Simulation summary

Q: What does r2SCAN give for Na$_{9}$TaV$_{2}$Te$_{12}$ (#156) (remark: doubtful: the cell and its end members may not have kept one structure)?
A: The energy of mixing from Na3VTe4 and Na3TaTe4 in the I-43m structure is 0.883 meV/atom.